DFT results

Task: estimate the ωB97M-V//r²SCAN+rVV10 result for the reaction Al* + 3 F* + SiH4(g) → AlHF2(g) + SiH3F(g) at the added Al atom (originally bonded to 5 F) on α-AlF3(01-12) with one added AlF3 unit (1.92 nm² cell) (remark: r2SCAN+rVV10 missed its lab check on which materials etch).
Answer: overall reaction energy per atom removed 3.72 eV

Task: estimate the r2SCAN result for an In atom (neighbours O at 2.08, 2.10, 2.13, 2.15 and 2.16 Å; nearest metal Zn at 2.94 Å; 4.05 Å from the defect) at interstitial H (charge 0; as H on metal; nearest metals Zn at 1.6 Å, In at 2.0 Å, Zn at 2.5 Å, Zn at 2.7 Å and Ga at 3.0 Å) in amorphous InGaZnO4 (remark: a learned potential made the glass; the structure isn't a minimum in HSE06; this method's Ga and In couplings were 30 to 70% too small in two measured radicals; the isotropic part lacks core polarization; this form is never the stable one in HSE06).
Answer: ¹¹⁵In isotropic hyperfine coupling constant -38.0 MHz, ¹¹⁵In A-tensor principal value (smallest by absolute value) -36.4 MHz, second-strongest principal hyperfine coupling to the indium-115 nucleus -38.2 MHz and ¹¹⁵In HFCC (largest-magnitude principal component) -39.2 MHz

Task: estimate the r²SCAN+rVV10 result for the reaction In(CH3)2* → InCH3* + CH3* (decomposition of an adsorbed fragment; the group's CH3 moves to a surface Ge atom that is bonded to its site, and its In atom bonds to a surface Ge atom that is two bonds from its site) at neighbouring atoms of two dimers in one row (Ge-In(CH3)2 and Ge-CH3) on otherwise bare Ge(001)-(2×1) (2.56 nm² cell) (remark: the surface rearranged as it relaxed).
Answer: d_C-Ge (new bond, final state) 1.97 Å and d_In-Ge (new bond, final state) 2.75 Å

Task: estimate the HSE06-D3(BJ)//r²SCAN+rVV10 result for the reaction BH2* + H* → BH* + H2(g) (elimination from an adsorbed fragment; the group's H leaves with the other site's H) at neighbouring atoms of two dimers in one row (Ge-BH2 and Ge-H) on otherwise hydrogen-terminated Si(001) 2x1 surface (2.36 nm² cell) (remark: not checked against measurements; a lower path may exist; other bonds change too; the path's product lies well above the lowest; the surface rearranged as it relaxed).
Answer: reverse barrier height with respect to the products in their adsorbed state 0.92 eV

Task: estimate the scalar-relativistic CCSD(T) result for an isolated pair of neutral Ag and Hf atoms (lowest electronic state found, classical scattering by the repulsive part of the potential, by centre-of-mass energy) (remark: not checked against measurements).
Answer: MTCS at 100 eV 5.04 Å² and MTCS at 300 eV 3.31 Å²

Q: What does r2SCAN give for a P atom occupying a N lattice site in beta-trisilicon tetranitride (on the N site with 3 Si neighbours at a mean 1.74 Å, net spin 1 μB at charge -1 and 0 μB at charge -2, in a metastable form at charge -1) (remark: one charge is never the lowest (negative U); such barriers missed their lab check, and real ones can be far lower)?
A: The electron capture barrier Eb (classical, CCD, initial charge state q = -1) is 0.17 eV, the Marcus barrier height for electron trapping at the defect with charge -1 is 0.22 eV and the Marcus barrier for hole capture in charge state -2 is 1.23 eV.

Task: estimate the harmonic transition-state theory on rev-vdW-DF2 result for hydrogenation of the surface acac ligand to Hacac* by N2H4*, leaving NH2NH*, on Mo(321) (Hacac: acetylacetone (enol), acac: acetylacetonate) (remark: this method missed its lab check on barriers).
Answer: log10 of the forward rate constant in site⁻¹ s⁻¹ at 200 °C and unit coverages 1.3, log10 of the forward rate constant in site⁻¹ s⁻¹ at 300 °C and unit coverages 3.2, log10 of the forward rate constant in site⁻¹ s⁻¹ at 400 °C and unit coverages 4.6 and log10 of the reverse rate constant in s⁻¹ at 300 °C, per site at unit coverages 4.5

Q: What does transition-state theory on r²SCAN+rVV10 give for the reaction [C2H3O2]* + Hf(OtBu)4 → OtBu* + [C2H3O2]Hf(OtBu)3* (Hf(OtBu)4 = tetrakis(tert-butoxo)hafnium) at a full inhibitor layer of acetic acid (bound by AcOH + OH* → C2H3O2* + H2O; 6.7 per nm²) on amorphous HfO2 surface with an OH density of 6.7 nm⁻² (1.19 nm² cell, gas at 10 Pa) (remark: not checked against measurements; from a constrained structure, not a true saddle; one patch of a glass that a learned potential made; other bonds change too; with estimated vibrations)?
A: The base-10 logarithm of the reverse rate coefficient in s⁻¹ at 250 °C is 12.4.